Formula; Space group; Functional; Result
orthorhombic YIrAl₄; Cmcm, No. 63; r2SCAN; "width of the hyperbolic region 0.00 eV; average imaginary part of the interband relative permittivity (800–2500 nm) 38"
orthorhombic Zr₃SnP; Cmcm, No. 63; r2SCAN; "average volume of zirconium atoms by Bader partitioning 17.4 Å3; average volume of tin atoms by Bader partitioning 31.8 Å3; average volume of phosphorus atoms by Bader partitioning 23.4 Å3"